[HSE06 at r²SCAN's lattice] alpha-quartz SiO2 (P3221), C on O's site next to Ge on Si's site, charge 0, C1 symmetry: bond length C-Si (at the defect) = 1.795 Å
[HSE06 at r²SCAN's lattice] Si, interstitial carbon (C_{i}), q = +1, C2v: bond length C-Si (the shortest at the defect, 64-site cell) = 1.764 Å
[RPBE at r²SCAN's lattice] β-Si3N4 (P63/m), C on N's site next to a vacancy of N, charge +2, C1 but nearly Cs symmetry (remark: the structure may be metastable in r2SCAN): bond length C-Si (the shortest at the defect) = 1.689 Å